Compound	Case	Method	Result
gaseous Ni(dmamp)2	name: bis(1-dimethylamino-2-methyl-2-propoxo)nickel	ωB97M-V without VV10//ωB97X-D3(BJ)	molecular dipole moment 0.37 D
free pair of neutral magnesium and rhodium atoms	lowest state found, a positive value means Rh is the positive end of the dipole	scalar-relativistic r²SCAN	net electric dipole at a pair distance of 0.2 Å -0.27 D; net electric dipole at a pair distance of 0.25 Å -0.90 D; net electric dipole at a pair distance of 0.3 Å -1.44 D; net electric dipole at a pair distance of 0.35 Å -1.96 D; net electric dipole at a pair distance of 0.4 Å -0.71 D; net electric dipole at a pair distance of 0.45 Å 1.42 D
an isolated pair of neutral H and He atoms	lowest electronic state found, positive if the He end is positive	scalar-relativistic r²SCAN	net electric dipole at a pair distance of 0.05 Å -0.01 D; net electric dipole at a pair distance of 0.07 Å 0.01 D; net electric dipole at a pair distance of 0.1 Å 0.04 D; net electric dipole at a pair distance of 0.125 Å 0.08 D; net electric dipole at a pair distance of 0.15 Å 0.14 D; net electric dipole at a pair distance of 0.2 Å 0.34 D
gaseous Ta(SiF2I)I4	-	ωB97X-D3(BJ)	molecular dipole moment 1.06 D
gaseous MoSCl4	name: tetrachlorosulfidomolybdenum	ωB97M-V without VV10//ωB97X-D3(BJ)	molecular dipole moment 2.01 D
gaseous SiHFBr2	name: dibromofluorosilane	ωB97M-V without VV10//ωB97X-D3(BJ)	molecular dipole moment 0.98 D; static electronic polarizability (α_xx + α_yy + α_zz)/3 9.91 Å^3
gaseous AlH2(SiH3)	-	PBE0-D3(BJ)	dipole moment μ 0.22 D; HOMO level -7.61 eV; calculated HOMO-LUMO separation 5.49 eV; zero-point vibrational energy 96.1 kJ/mol; S° at T = 298 K 303 J/(mol K); harmonic ν̃ of the most intense IR band 763 cm^-1
gaseous SnH2I2	name: dihydridodiiodotin	ωB97M-V without VV10//ωB97X-D3(BJ)	molecular dipole moment 1.60 D